First-principles data

r²SCAN gives monoclinic PbPd$_{8}$Mg$_{6}$As (space group P2/m) an average of the 8 shortest interatomic distances from the Pb site of 2.839 Å.

GGA-PBEsol gives monoclinic WMnPb$_{2}$O$_{6}$ (space group P2$_{1}$/c) (remark: not the ground state) an average of the 8 shortest interatomic distances from the Pb site of 2.679 Å.